- clean Si(001)-2×1, strained by +3.0% in its plane, neutral Bi atom on Si's site, 2.51 nm² cell: r²SCAN+rVV10 (remark: this method missed its lab check; a bare dimer is flat rather than buckled in some state; on this stretched face a flat dimer may be lower; the reference has a trapped carrier, so it depends on that one's depth) segregation energy from layer 9 to layer 2, negative if favorable -0.61 eV, segregation energy to the 3rd atomic layer from the 9th, between the dimer rows (negative = energetically favored) -0.49 eV, ΔE(9→4) between dimer rows, negative when favorable -0.43 eV, segregation energy from layer 9 to layer 6, negative if favorable -0.14 eV
- adsorbate-free Si(001)-(2×1) strained biaxially by +3.0% in the surface plane, neutral In atom on Si's site, 2.51 nm² cell: HSE06-D3(BJ)//r²SCAN+rVV10 (remark: r2SCAN+rVV10 missed its lab check; a bare dimer is flat rather than buckled in some state; a structure isn't fully relaxed; includes a rearrangement of the surface; its electronic state is in doubt; on this stretched face a flat dimer may be lower; the reference has a trapped carrier, so it depends on that one's depth) segregation energy from layer 9 to layer 2, negative if favorable -0.97 eV, segregation energy from layer 9 to layer 3 (beneath a dimer row), negative if favorable -0.92 eV, segregation energy from layer 9 to layer 4 (beneath a dimer row), negative if favorable -1.47 eV
- adsorbate-free Ge(001)-(2×1) strained biaxially by −3.0% in the surface plane, neutral Te atom on Ge's site, 1.20 nm² cell: HSE06-D3(BJ)//r²SCAN+rVV10 (remark: r2SCAN+rVV10 missed its lab check; may include the trapping of the dopant's carrier) segregation energy from layer 9 to layer 2, negative if favorable -2.25 eV, segregation energy from layer 9 to layer 3 (beneath a dimer row), negative if favorable -1.63 eV, ΔE(9→4) between dimer rows, negative when favorable -0.96 eV, segregation energy from layer 9 to layer 6, negative if favorable -0.41 eV